amorphous Ga2O3, Ga atom (neighbours O at 1.78, 1.88, 1.91 and 1.94 Å; nearest metal Ga at 2.79 Å; 1.91 Å from the defect) at an O vacancy (charge +1; the missing O was bonded to 3 Ga; nearest metals Ga at 1.8 Å, Ga at 1.8 Å, Ga at 1.9 Å, Ga at 3.4 Å and Ga at 3.5 Å) / HSE06 on r²SCAN geometries (remark: not checked against measurements; a learned potential made the glass; this method's Ga and In couplings were 30 to 70% too small in two measured radicals; the isotropic part lacks core polarization; this form is never the stable one in HSE06) / isotropic average Tr(A)/3 of the ⁶⁹Ga hyperfine tensor: 20.8 MHz / smallest-magnitude principal component of the ⁶⁹Ga HFC tensor: 10.5 MHz / principal ⁶⁹Ga hyperfine coupling constant of intermediate magnitude: 12.7 MHz / principal ⁶⁹Ga hyperfine coupling constant of largest magnitude: 39.3 MHz
amorphous InGaZnO4 of low density (5.53 g/cm³), Ga atom (neighbours O at 1.80, 1.81 and 1.91 Å; nearest metal Zn at 2.76 Å; 1.65 Å from the defect) with the most spin in its sphere at an O vacancy (charge +1; the missing O was bonded to 1 Ga and 2 Zn; nearest metals Ga at 1.6 Å, Zn at 1.9 Å, Ga at 3.0 Å, Zn at 3.2 Å and Ga at 3.7 Å) / LAK on r²SCAN geometries (remark: not checked against measurements; a learned potential made the glass; the isotropic part lacks core polarization; this form is never the stable one in HSE06) / isotropic average Tr(A)/3 of the ⁶⁹Ga hyperfine tensor: 1271 MHz / smallest-magnitude principal component of the ⁶⁹Ga HFC tensor: 1205 MHz / principal ⁶⁹Ga hyperfine coupling constant of intermediate magnitude: 1207 MHz / principal ⁶⁹Ga hyperfine coupling constant of largest magnitude: 1402 MHz